Formula, Space group, System, Functional, Remark, Result
tetragonal Y5InSe4, I4/m, "neutral yttrium vacancy (next to 1 In and 5 Se), 30-atom host supercell, chemical potentials taken from the elemental phases", PBEsol, -, formation enthalpy 2.1 eV
Sc2Ru3Al, Cmmm, "(100) surface, 4.3 Å film", HSE06, -, work function 3.7 eV
monoclinic Nb2Te, C2/m, "substitutional iodine on the tellurium site (site 2 of 2), on 1 of 12 sublattice sites", PBEsol, -, substitutional energy 0.8 eV
hexagonal Mg3Y3RhPd2, P-62m, -, optPBE-vdW, doubtful: it includes the strain energy of another functional's geometry, formation energy -0.7 eV atom⁻¹